the aqueous [In(HO2)3(H2O)3] complex (octahedral, singlet, ligand bound by 3 O, protonated at O ×3; ligand, in any protonation state: peroxide) was studied in B3LYP-D4/C-PCM with 12 explicit outer waters, where its mean length of the bonds between In and ligand O equals 2.160 Å, its average In–Ow bond distance equals 2.279 Å, its no. of H-bonds donated to outer H₂O equals 6 and its number of HOH···solute hydrogen bonds from the outer waters equals 8.

Within B3LYP-D4/C-PCM with 12 explicit outer waters, [In(H3SiO4)(OH)(H2O)4]⁺ dissolved in water (octahedral, singlet, ligand bound by 1 O, protonated at O ×3; ligand, in any protonation state: silicate) is found to have a mean length of the bonds between In and ligand O of 2.116 Å, a mean indium–oxygen distance for coordinated OH⁻ of 2.112 Å, an average In–Ow bond distance of 2.253 Å, a no. of H-bonds donated to outer H₂O of 9 and a number of HOH···solute hydrogen bonds from the outer waters of 6.